Simulation summary

When the band of the C-C stretch of CH2 bonded to C and Si (mixed with the C-C stretch of CH3 bonded to C; rock of CH3 bonded to C; one mode per cell) at the reacting site after the step O-H* + O-Si(nPr)Cl2* → (O)2Si(nPr)Cl* + HCl (earlier: Si(nPr)Cl3 binds at O-H and loses Cl as HCl) on SiO₂ (amorphous, surface OH: 4.1 nm⁻²) (A_cell = 1.5 nm²) is calculated with rev-vdW-DF2 (remark: such values missed their lab check in r2SCAN+rVV10; one small patch, and a learned potential made the glass; the product may have lower forms), the vibrational frequency in the harmonic approximation is 893 cm^-1.